Simulation summary

Formula  Symmetry  Case  Theory  ΔHf [eV/atom]
TiNbNi2  Pm  no spin  r2SCAN  -0.3